Calculated properties

- IrCo₂Re (space group Cmcm, orthorhombic): r²SCAN density 16.61 g/cm³, energy above competing phases 152 meV/atom, cohesive energy 6.04 eV/atom, states at Fermi level 0.76 per eV per atom
- Sc₃BiO₆ (space group P2/c, monoclinic): r²SCAN+rVV10 density 5.72 g/cm³, energy above competing phases 78 meV/atom, cohesive energy 6.42 eV/atom
- TaW2Ge (space group P4/nmm): r²SCAN density 16.06 g/cm³, energy above competing phases 160 meV/atom, cohesive energy 6.95 eV/atom, states at Fermi level 0.36 per eV per atom
- SrCl₂ (space group Pnnm, orthorhombic): r²SCAN density 2.67 g/cm³, cohesive energy 4.27 eV/atom; vs lab value: SrCl2 (Fm-3m): density = 3.094 g/cm³, cohesive energy = 302.7 kcal/mol, or 4.375 eV per atom (298 K)
- Au₂Sb (space group P2₁/m, monoclinic): r²SCAN+rVV10 density 13.15 g/cm³, cohesive energy 3.42 eV/atom, states at Fermi level 0.411 per eV per atom
- Ta2S5 (space group Pm): r²SCAN+rVV10 density 6.32 g/cm³, energy above competing phases 10 meV/atom, cohesive energy 5.64 eV/atom, states at Fermi level 0.13 per eV per atom
- Be2SiON2 (space group C2): r²SCAN density 3.18 g/cm³, energy above competing phases 27 meV/atom, cohesive energy 6.01 eV/atom
- IrSiO4 (space group Cmmm): r²SCAN density 8.49 g/cm³, energy above competing phases 114 meV/atom, cohesive energy 5.73 eV/atom, states at Fermi level 0.22 per eV per atom
- Ni₂NdSbO₆ (space group P2₁2₁2₁, orthorhombic): r²SCAN+U+rVV10 density 6.79 g/cm³, energy above competing phases 42 meV/atom
- Fe₂Bi₄O₉ (space group C2, monoclinic): r²SCAN+rVV10 density 7.98 g/cm³, cohesive energy 4.45 eV/atom
- Y₂Ge (space group P3̄m1, trigonal): r²SCAN density 4.37 g/cm³, energy above competing phases 300 meV/atom, cohesive energy 4.56 eV/atom, states at Fermi level 0.58 per eV per atom
- Y2Cr2S5 (space group P21/m): r²SCAN+rVV10 density 4.05 g/cm³, energy above competing phases 97 meV/atom, cohesive energy 5.16 eV/atom